DFT results

Q: What does r²SCAN give for Cl trapped at a vacancy of V in VN (P-6m2) (Cl next to 6 N and 3 V) (remark: not checked against measurements; the lowest interstitial has a host atom off its site, which may take a high barrier to reach; in the undisturbed crystal it would dissolve less, bind to vacancies much more strongly and perhaps move faster; the small cell strains the interstitial, raising its energy)?
A: The binding energy of interstitial Cl to the vacancy (positive if they attract, without zero-point energy) is 3.56 eV and the binding energy of interstitial Cl to the vacancy (positive if they attract, with zero-point energy) is 3.59 eV.

Task: estimate the r²SCAN result for Cl trapped at a vacancy in Nb (Im-3m) (Cl next to 5 Nb) (remark: not checked against measurements).
Answer: binding energy of interstitial Cl to the vacancy (positive if they attract, without zero-point energy) 2.59 eV and binding energy of interstitial Cl to the vacancy (positive if they attract, with zero-point energy) 2.62 eV

Task: estimate the r²SCAN result for Cl trapped at a vacancy in Ag (silver) (#225) (Cl next to 12 Ag) (remark: not checked against measurements).
Answer: binding energy of interstitial Cl to the vacancy (positive if they attract, without zero-point energy) 2.87 eV and binding energy of interstitial Cl to the vacancy (positive if they attract, with zero-point energy) 2.89 eV

Q: What does r²SCAN+rVV10 on rescaled r²SCAN geometries give for Cl trapped at a vacancy of Ni in Ni3Si (Pm-3m) (Cl next to 4 Ni and 4 Si) (remark: not checked against measurements; the small cell strains the interstitial, raising its energy)?
A: The binding energy of interstitial Cl to the vacancy (positive if they attract, without zero-point energy) is 4.31 eV and the binding energy of interstitial Cl to the vacancy (positive if they attract, with zero-point energy from r2SCAN) is 4.32 eV.

Task: estimate the r²SCAN+rVV10 on rescaled r²SCAN geometries result for Cl trapped at a vacancy of B in TaB₂ (tantalum diboride) (#191) (Cl next to 1 B) (remark: not checked against measurements; the real crystal is probably full of vacancies, unlike this ideal one; the small cell strains the interstitial, raising its energy).
Answer: binding energy of interstitial Cl to the vacancy (positive if they attract, without zero-point energy) 2.45 eV and binding energy of interstitial Cl to the vacancy (positive if they attract, with zero-point energy from r2SCAN) 2.48 eV

Task: estimate the PBEsol on rescaled r²SCAN geometries result for Cl trapped at a vacancy of N in MoN (molybdenum mononitride) (#62) (Cl next to 6 Mo and 7 N) (remark: not checked against measurements; the small cell strains the interstitial, raising its energy).
Answer: binding energy of interstitial Cl to the vacancy (positive if they attract, without zero-point energy) 4.03 eV and binding energy of interstitial Cl to the vacancy (positive if they attract, with zero-point energy from r2SCAN) 4.02 eV